Calculated properties

tetragonal TcO2 (P42/mnm) / PBE / atomic volume: 10.9 Å3/atom